Crystal	Case	Functional	Remark	Thermodynamic transition level ε(+1/0) relative to the valence band maximum of amorphous Si$_3$N$_4$ [eV]	Thermodynamic transition level ε(0/-1) relative to the valence band maximum of amorphous Si$_3$N$_4$ [eV]
N vacancy near the interface of a SiO$_2$ layer on top of Si$_3$N$_4$	3.1 Å from interface 1 in a-Si$_3$N$_4$, coordinated by 3 Si	r²SCAN	one site in one model; the same calculation in HSE06 missed its lab check	1.19	2.03